1. BN (boron nitride) (F4̄3m), interstitial B, charge +1, atom: B with 4 N at 1.55 to 1.63 Å, 2.7 Å from the defect: HSE06 ΔSCF on r²SCAN geometries (remark: such values missed their lab check, which had only other elements) binding-energy shift of the B 1s photoemission peak from its position in the defect-free material 0.93 eV